Computed values

NaK2Br3 [I4/mmm] by r2SCAN -> density 2.849 g/cm³, mean distance to the nearest neighbour 3.110 Å, lattice constant a 4.561 Å, lattice constant c 19.11 Å, mean distance from the Br site to its 6 nearest neighbours 3.213 Å
Ba2LiMgAu4Zn4 [C2/m] by r2SCAN -> density 8.435 g/cm³, mean distance to the nearest neighbour 2.804 Å, lattice constant a 16.95 Å, lattice constant b 4.515 Å, lattice constant c 7.857 Å, β of the conventional cell 117.4 °
HfVP [P-62m] by PBEsol -> density 9.862 g/cm³, mean distance to the nearest neighbour 2.508 Å, lattice constant a 6.635 Å, lattice constant c 3.451 Å, mean distance from the Hf site to its 11 nearest neighbours 2.793 Å
LaYAl2In2 [P-3m1] by PBEsol -> density 5.954 g/cm³, mean distance to the nearest neighbour 2.911 Å, lattice constant a 4.720 Å, lattice constant c 7.393 Å, mean distance from the Al site to its 3 nearest neighbours 2.725 Å
SrSc2S2Se2 [Cccm] by r2SCAN -> density 3.404 g/cm³, mean distance to the nearest neighbour 2.590 Å, lattice constant a 6.818 Å, lattice constant b 10.76 Å, lattice constant c 10.63 Å, mean distance from Sr to its 8 nearest neighbours 3.215 Å
Ti2Ta5W [C2] by PBEsol -> density 14.43 g/cm³, mean distance to the nearest neighbour 2.746 Å, lattice constant a 5.633 Å, lattice constant b 9.136 Å, lattice constant c 5.619 Å, β of the conventional cell 109.5 °
Zn4BiTeSBr [I-4m2] by r2SCAN -> density 6.319 g/cm³, mean distance to the nearest neighbour 2.621 Å, lattice constant a 5.284 Å, lattice constant c 13.37 Å, mean distance from the Zn site to its 6 nearest neighbours 2.809 Å
Sn7C [P-43m] by r2SCAN -> density 5.884 g/cm³, mean distance to the nearest neighbour 2.507 Å, lattice constant a 6.196 Å, mean distance from C to its 4 nearest neighbours 2.315 Å, mean distance from Sn to its 4 nearest neighbours 2.754 Å
K2PbSb2 [Ibam] by r2SCAN -> density 4.186 g/cm³, mean distance to the nearest neighbour 3.194 Å, lattice constant a 7.577 Å, lattice constant b 14.48 Å, lattice constant c 7.648 Å, mean distance from the K site to its 8 nearest neighbours 3.793 Å
KAu2P2 [I4/mmm] by r2SCAN -> density 8.289 g/cm³, mean distance to the nearest neighbour 2.601 Å, lattice constant a 4.460 Å, lattice constant c 9.969 Å, mean distance from the Au site to its 4 nearest neighbours 2.628 Å
Pb2CuO4 [I4/mmm] by r2SCAN -> density 9.868 g/cm³, mean distance to the nearest neighbour 2.076 Å, lattice constant a 3.860 Å, mean distance from the Pb site to its 9 nearest neighbours 2.642 Å
Sr4Te2BrCl3 [Cm] by r²SCAN+D3(BJ) -> density 4.052 g/cm³, mean distance to the nearest neighbour 3.039 Å, lattice constant a 18.25 Å, lattice constant b 4.800 Å, lattice constant c 8.323 Å, β of the conventional cell 117.1 °